H [Cmmm] by rSCAN -> calculated VBM–CBM gap 8.7 eV [experimental value: H2 (solid, P63/mmc): band gap 15.0 eV (solid molecular hydrogen)]
SnGeSi2O8 [P3m1] by r²SCAN -> calculated VBM–CBM gap 3.8 eV
ordered Mo0.75W0.25S2, sheet, both in-plane lattice constants changed by +0.8% by GGA-PBEsol -> calculated VBM–CBM gap 1.4 eV
ZnSnO2 [P21/m] by rev-vdW-DF2 -> calculated VBM–CBM gap 1.1 eV